DFT results

When a missing Ge atom close to the SiO₂/Ge(001) heterointerface (4.9 Å into the Ge from interface 1, at a site bonded to 4 Ge) is calculated with HSE06 hybrid DFT (remark: one site in one model), the net spin magnetic moment in charge state 0 is 0.00 μB and the minimum Ge–Ge distance across the vacancy (q = 0) is 3.08 Å.